RbAgS (space group Cmcm) was studied in r2SCAN+rVV10, where its avg. Bader vol. (Rb) equals 26.7 Å³, its avg. Bader vol. (Ag) equals 26.9 Å³ and its avg. Bader vol. (S) equals 31.7 Å³. Within r2SCAN, CaSc3Se4 (space group P4/mmm) is found to have an avg. Bader vol. (Ca) of 12.5 Å³, an avg. Bader vol. (Sc) of 12.0 Å³ and an avg. Bader vol. (Se) of 31.1 Å³. Within r2SCAN, La7Pt5Ag (space group Cmcm) is found to have an avg. Bader vol. (La) of 24.6 Å³, an avg. Bader vol. (Pt) of 33.7 Å³ and an avg. Bader vol. (Ag) of 39.7 Å³. La2PdPt3Sn2 (space group P3m1) was studied in r2SCAN, where its avg. Bader vol. (La) equals 20.8 Å³, its avg. Bader vol. (Pd) equals 20.7 Å³, its avg. Bader vol. (Pt) equals 24.2 Å³ and its avg. Bader vol. (Sn) equals 21.2 Å³. Within r2SCAN, SrPdGa (space group P-6m2) is found to have an avg. Bader vol. (Sr) of 20.1 Å³, an avg. Bader vol. (Pd) of 29.7 Å³ and an avg. Bader vol. (Ga) of 24.0 Å³. V3O4F2 (space group P-1) was studied in r2SCAN+U, where its avg. Bader vol. (V) equals 7.7 Å³, its avg. Bader vol. (O) equals 12.4 Å³ and its avg. Bader vol. (F) equals 11.6 Å³. Within r2SCAN+rVV10, RbYHgI6 (space group P312) is found to have an avg. Bader vol. (Rb) of 30.3 Å³, an avg. Bader vol. (Y) of 16.0 Å³, an avg. Bader vol. (Hg) of 23.1 Å³ and an avg. Bader vol. (I) of 53.9 Å³. Within r2SCAN, Mg4Zn3 (space group I4/mmm) is found to have an avg. Bader vol. (Mg) of 12.3 Å³ and an avg. Bader vol. (Zn) of 26.6 Å³. V2RhPt8 (space group C2/m) was studied in r2SCAN, where its avg. Bader vol. (V) equals 8.9 Å³, its avg. Bader vol. (Rh) equals 13.9 Å³ and its avg. Bader vol. (Pt) equals 16.3 Å³. Within r2SCAN, RaTe2O6 (space group Cmcm) is found to have an avg. Bader vol. (Ra) of 28.4 Å³, an avg. Bader vol. (Te) of 12.2 Å³ and an avg. Bader vol. (O) of 14.0 Å³. Within r2SCAN, HfPd2Pt (space group I4/mmm) is found to have an avg. Bader vol. (Hf) of 12.2 Å³, an avg. Bader vol. (Pd) of 16.3 Å³ and an avg. Bader vol. (Pt) of 19.2 Å³. Within r2SCAN, La2Pd4AgGe3 (space group P-4m2) is found to have an avg. Bader vol. (La) of 21.9 Å³, an avg. Bader vol. (Pd) of 20.4 Å³, an avg. Bader vol. (Ag) of 18.6 Å³ and an avg. Bader vol. (Ge) of 18.2 Å³. Within r2SCAN, La4Au2In5 (space group P2/m) is found to have an avg. Bader vol. (La) of 24.2 Å³, an avg. Bader vol. (Au) of 27.6 Å³ and an avg. Bader vol. (In) of 31.5 Å³. MgAg3Au2 (space group R32) was studied in r2SCAN, where its avg. Bader vol. (Mg) equals 5.9 Å³, its avg. Bader vol. (Ag) equals 18.0 Å³ and its avg. Bader vol. (Au) equals 22.2 Å³. Within r2SCAN, LaAcNi2Sb2 (space group P-3m1) is found to have an avg. Bader vol. (La) of 22.8 Å³, an avg. Bader vol. (Ac) of 26.2 Å³, an avg. Bader vol. (Ni) of 18.9 Å³ and an avg. Bader vol. (Sb) of 30.8 Å³. Ac2Ni2In (space group Cmmm) was studied in r2SCAN, where its avg. Bader vol. (Ac) equals 26.9 Å³, its avg. Bader vol. (Ni) equals 19.8 Å³ and its avg. Bader vol. (In) equals 34.5 Å³.